Computed values

- amorphous In-Ga-Zn oxide (In:Ga:Zn = 2:1:3), Ga atom (bonded to 4 O at 1.79 to 1.89 Å), defect-free, quenched sample 7: r2SCAN with semicore states (remark: such values missed their lab check; a learned potential made the glass) ⁷¹Ga quadrupole coupling C_Q (eQV_zz/h) 18.7 MHz
- SiO<sub>2</sub>/4H-SiC(11-20), Si atom (bonded to 3 O at 1.66 to 1.70 Å and 1 Si at 2.39 Å; 1.5 Å from the defect's centre; 1.9 Å into the amorphous SiO2 from the interface) at an O vacancy (charge 0; 3.1 Å into the amorphous SiO2 from the interface) in a stack: HSE06 ΔSCF (remark: atoms' shifts narrowly missed their lab check; one small model of the interface; the frozen core made Si's shifts 12% too large in test molecules; includes this model's interface dipole) Si 2p binding energy shift with respect to the average in the interior of defect-free 4H-SiC 1.40 eV
- zinc selenide, hydrogen at an interstitial site (H<sub>i</sub>), spin-polarized, total moment 0 μB at charge state +1 and 1 μB at charge state 0: HISS (remark: a lower electronic state was found; one charge is never the lowest (negative U); such values missed their lab check) Franck–Condon shift d<sub>FC</sub> in charge state +1, from the geometry of charge state 0 3.19 eV
- single chromium atom on the (0001) face of hafnium: r2SCAN+rVV10 (remark: this method missed its lab check on metal adatoms; the slab's magnetism may be an artefact) adsorption energy relative to the free atom (negative = bound) -3.059 eV
- zinc telluride, substitutional magnesium on the zinc site (Mg<sub>Zn</sub>), charge state 0, 1×10²⁰ defects per cm³: r2SCAN + T-matrix and Boltzmann transport (remark: this method missed its lab check; the change in the bonds probably reaches beyond the atoms calculated) lattice thermal conductivity at room temperature with a boundary scattering length of 20 nm 2.91 W/mK, lattice thermal conductivity at room temperature with a boundary scattering length of 100 nm 6.12 W/mK, lattice thermal conductivity at room temperature with a boundary scattering length of 1000 nm 11.8 W/mK
- migration of Ti along a Σ3 [1-10](112) symmetric tilt grain boundary in fcc-Cu: RPBE (remark: the same calculation in r2SCAN missed its lab check) E<sub>seg</sub> relative to the most stable bulk Cu site (negative = bound) -0.16 eV
- a-In-Ga-O (cation ratio In:Ga = 2:1), O atom (bonded to 4 In; to 3 In without the defect; 1.92 Å from the defect) at an O vacancy (charge +2; the missing O was bonded to 4 In; nearest metals In at 2.3 Å, In at 2.4 Å, In at 2.5 Å, In at 2.8 Å and In at 3.0 Å): LAK on r2SCAN geometries (remark: such values missed their lab check; a learned potential made the glass) nuclear quadrupole coupling constant C_Q of ¹⁷O -3.21 MHz
- single silicon atom on a suspended single-layer 1H-WS<sub>2</sub> membrane with one sulfur atom missing from its upper side, where it settles when brought in from above: rev-vdW-DF2 on r2SCAN+rVV10 geometries total spin magnetic moment 2 μ_B
- the reaction CH3OH* → CH3* + OH* on Al/Cu-terminated θ-CuAl2(101): harmonic transition-state theory on RPBE//rev-vdW-DF2 log10 of the rate constant of the forward reaction in s⁻¹ at 200 °C 0.2, log10 of the rate constant of the forward reaction in s⁻¹ at 300 °C 2.4, log10 of the rate constant of the forward reaction in s⁻¹ at 400 °C 3.9, log10(k<sub>rev</sub>/s⁻¹) at 300 °C, per site at unit coverages -10.4, reactive sticking coefficient at 300 °C (log10) -12.0
- the reaction Ir(CH2CHCH2)2* → Ir(CH2CHCH2)(CH2CHCH)* + H* on Ir(100): rev-vdW-DF2 (remark: this method puts whole depositions too far uphill) Δ<sub>r</sub>E for separately adsorbed species -0.43 eV
- zirconium nitride in Fm-3m, under [111] uniaxial tensile stress: PBEsol (remark: past the first instability in r2SCAN) tensile stress (true) at 35% extension 89.2 GPa, tensile stress (true) at 37.5% extension 91.4 GPa, tensile stress (true) at 40% extension 92.7 GPa, tensile stress (true) at 42.5% extension 93.3 GPa, tensile stress (true) at 45% extension 92.5 GPa, tensile stress (true) at 47.5% extension 90.8 GPa
- HZO in Pc, nitrogen–tungsten complex (N<sub>O</sub>–W<sub>Hf</sub>), polar orthorhombic phase, Hf and Zr in alternate (001) planes, charge -1, spin 1, on the O site with 2 Hf and 2 Zr at a mean 2.19 Å, about C1 symmetry, nucleus: W with 1 N at 2.05 Å and 6 O at 2.06 to 2.30 Å, part of the defect and with the most spin: HSE06 (remark: transition-metal guests' couplings missed their lab check; much of the isotropic part may be the PAW potential's error; the PAW potential made test molecules' isotropic parts too large; the orbital term is left out, and may be large; the isotropic part lacks core polarization; in a test radical the isotropic part was over 25% off the all-electron value) ¹⁸³W hyperfine tensor principal value of smallest magnitude -163 MHz, ¹⁸³W A-tensor principal component with the second-largest absolute value -184 MHz, A(¹⁸³W) principal value (largest in magnitude) -195 MHz
- α-cristobalite SiO<sub>2</sub>(101) surface with 4.9 single silanol groups/nm², reaction O-Zr(C5H5)(NMe2)(OH)* + H2O → O-Zr(C5H5)(OH)2* + HNMe2 (co-reactant's ligand exchange; following O-H* + ZrCp(NMe2)3 → O-Zr(C5H5)(NMe2)2* + HNMe2 and then O-Zr(C5H5)(NMe2)2* + H2O → O-Zr(C5H5)(NMe2)(OH)* + HNMe2; the grafted Zr is bonded to one O of the surface), simulation box cross-sectional area: 1.63 nm2: HSE06-D3(BJ)//r2SCAN+rVV10 computed thin-slab band gap with surface states for the starting surface 4.98 eV, highest occupied level of the slab relative to the vacuum level before the reaction -6.01 eV, E<sub>LUMO</sub> of the slab vs. vacuum (before the step) -1.03 eV, computed HOMO–LUMO gap of the thin slab after reaction (including surface states, any gaseous by-product removed) 5.80 eV, position of the slab's highest filled level on the vacuum scale following the reaction and release of any volatile product -7.05 eV, post-reaction slab LUMO (vs. vacuum, any volatile product removed) -1.25 eV
- amorphous silicon oxycarbide with 9% C and without H, containing one interstitial Ir atom, total cell charge 0, mean over cells of the lowest-energy site: DD-PBE0 on r2SCAN geometries (remark: not checked against measurements; the glass is a bond-switching model; the glass settled further in some cells) solution energy with a gas-phase Ir atom as reference -2.53 eV
- the reaction RuF* → Ru* + F* on Ru/Si-terminated CsCl-type RuSi(110) precovered with 4.1 F per nm², 0.97 nm² cell: optB88-vdW//rev-vdW-DF2 (remark: the same calculation in rev-vdW-DF2 missed its lab check on clean surfaces' barriers; the surface itself rearranges) intrinsic activation energy of the surface step, from the adsorbed reactant 0.84 eV, reverse barrier height, E<sub>b</sub>,rev, from products at infinite separation on the surface 0.75 eV, ΔE<sub>a</sub>,app (covered − clean), with gas-phase reference states -0.02 eV
- reaction Rh(C2H4)2(acac)* → Rh(C2H4)2* + acac* on Rh(111) precovered with 10.2 H per nm², 1.57 nm² cell, acac: acetylacetonate: harmonic transition-state theory on rev-vdW-DF2 (remark: this method missed its lab check on clean surfaces' barriers; may be too fast, as any rise to the separated fragments isn't counted) log10 of the rate constant of the forward reaction in s⁻¹ at 200 °C 8.7, log10 of the rate constant of the forward reaction in s⁻¹ at 300 °C 9.5, log10 of the rate constant of the forward reaction in s⁻¹ at 400 °C 10.2